Calculated properties

crystal & space group & theory & remark & result & experimental value \\
\hline
Sr4Pt & Cmce & r2SCAN+rVV10 & - & magnetic moment per atom 0.00 Bohr magnetons per atom & - \\
CuNi40IrTe32 & Pm & r²SCAN & - & calculated density 7.97 g/cm^3; E_compound − E_competing phases 18 meV atom⁻¹; cohesive energy per atom 3.80 eV per atom; electronic DOS g(EF) 0.63 per eV per atom & - \\
BaTeS₃ & No. 62 & r²SCAN & - & calculated density 4.12 g/cm^3; E_compound − E_competing phases -44 meV atom⁻¹; cohesive energy per atom 3.70 eV per atom & - \\
B2Se3 & R32 & r²SCAN & - & computed band gap Eg 2.20 eV & - \\
Rb2Ni9In2Sn5 & P-3m1 & r2SCAN+rVV10 & the magnetic order is undecided & largest local moment 0.15 μB; spontaneous magnetization 0.02 T; absolute DOS spin polarization at EF 36 %; magnetic energy difference ΔE = E_other − EFM (lowest-energy other order) 1 meV per magnetic atom & - \\
carborundum (SiC) & No. 164 & r²SCAN & - & computed band gap Eg 2.08 eV & SiC (phase not stated): band gap = 3.0 eV (indirect) \\
Ir₈PdBa₇F₄₈ & No. 1 & r²SCAN & the magnetic order is undecided & largest local moment 0.56 μB; spontaneous magnetization 0.05 T; magnetic energy difference ΔE = E_other − EFM (lowest-energy other order) 0.0 meV per magnetic atom & - \\
ZrLu₂N₂ & No. 164 & r2SCAN+rVV10 & - & formation energy -1.63 eV per atom & - \\